Calculated properties

Crystal  Case  Method  Remark  Energy relative to the bulk rutile (P42/mnm) phase and free H2O at 0 K [meV per cation]  Energy of the crystal that it was cut from relative to the bulk rutile (P42/mnm) phase [meV per cation]
freestanding (010) film of orthorhombic TiO₂ (brookite, space group Pbca) with a thickness of 6 cation layers  indexed on a 9.2 × 5.4 × 5.1 Å cell, with 5 H2O taken up on each face per 47 Å² cell  LDA on r2SCAN+rVV10 geometries  not checked against measurements; these methods wrongly put other TiO2 phases below rutile  -301.8  -31.7